LAK on r2SCAN geometries gives an O atom (bonded to 3 Ga; 3.43 Å from the defect) at an O vacancy (charge +2; the missing O was bonded to 3 Ga; nearest metals Ga at 1.8 Å, Ga at 2.4 Å, Ga at 2.6 Å, Ga at 2.9 Å and Ga at 3.3 Å) in a-GaZnO (Ga:Zn = 5:1) (remark: such values missed their lab check; a learned potential made the glass; includes a lasting rearrangement of the glass) a quadrupole coupling C_Q of ¹⁷O of 4.88 MHz.

HSE06 on r2SCAN geometries gives an O atom (neighbours Ga at 1.85 Å (which has 4 O), Ga at 1.86 Å (4 O), In at 2.23 Å (5 O); 2.84 Å from the defect) at an O vacancy holding one H (charge +1; as H on metal; the missing O was bonded to 1 In and 2 Ga; nearest metals Ga at 2.1 Å, In at 2.5 Å, Ga at 2.6 Å, Ga at 3.2 Å and Ga at 3.4 Å) in non-crystalline In–Ga–Zn oxide with [In]:[Ga]:[Zn] = 1:4:1 (remark: such values missed their lab check; a learned potential made the glass) a quadrupole coupling C_Q of ¹⁷O of 6.21 MHz and a field-gradient asymmetry η of 0.19.

LAK on r2SCAN geometries gives an O atom (bonded to 3 In and 1 Ga at 2.13 to 2.28 Å) in a-InGaO (In:Ga = 2:1) (defect-free, melt-quenched sample 6) (remark: such values missed their lab check; a learned potential made the glass) a quadrupole coupling C_Q of ¹⁷O of 1.57 MHz.

r2SCAN with semicore states predicts that an O atom (bonded to 3 In and 1 Ga at 2.08 to 2.28 Å) in non-crystalline In–Ga–Zn oxide with [In]:[Ga]:[Zn] = 3:1:1 (defect-free, melt-quenched sample 5) (remark: such values missed their lab check; a learned potential made the glass) has a quadrupole coupling C_Q of ¹⁷O of 2.00 MHz.